CuMn<sub>2</sub>(AsO<sub>4</sub>)<sub>2</sub> (#2)
functional: r²SCAN+U shifted to the HSE06 gap
refractive index n (λ → ∞): 1.86
electronic dielectric constant: 3.48
n(589 nm): 1.94
long-wavelength Δn: 0.168
birefringence at 589 nm: 0.250
reciprocal dispersive power: 8.6

Tl3YI6 (C2)
functional: r²SCAN shifted to the HSE06 gap+SOC
refractive index n (λ → ∞): 2.24
electronic dielectric constant: 5.01
n(589 nm): 2.40
long-wavelength Δn: 0.110
birefringence at 589 nm: 0.149
reciprocal dispersive power: 9.3

Ca<sub>2</sub>CuO<sub>2</sub>I (#166)
functional: r²SCAN shifted to the HSE06 gap+SOC
refractive index n (λ → ∞): 2.01
electronic dielectric constant: 4.05
n(589 nm): 2.09
long-wavelength Δn: 0.046
birefringence at 589 nm: 0.070
reciprocal dispersive power: 17

In<sub>2</sub>SnI<sub>2</sub>Br<sub>2</sub> (#12)
functional: r²SCAN+rVV10 shifted to the HSE06 gap
refractive index n (λ → ∞): 2.64
electronic dielectric constant: 6.96
n(589 nm): 3.04
long-wavelength Δn: 0.341
birefringence at 589 nm: 0.711
optical absorption edge at 1 μm⁻¹ (direct transitions only): 1.76 eV